When ZrVS2Se2 (P-3m1) is calculated with vdW-DF, the density of states within about 0.2 eV of the Fermi energy is 0.564 states/eV per atom, the electron spin polarization in an energy window around E_F is 85.33 % and the maximum site-projected spin moment is 1.349 μB.